Simulation summary

Crystal	Space group	Functional	Formation energy [eV per atom]
Ca3Nb2TiO9	P-3m1	GAM	-2.43